Computed values

S2Si (space group P21/c) was studied in r²SCAN+rVV10, where its hole mass (harmonic mean over directions) equals 1.398 m_e.
Al5As3InP2Sb (space group Cm) was studied in r2SCAN meta-GGA (remark: doubtful), where its hole mass (harmonic mean over directions) equals 0.266 m_e.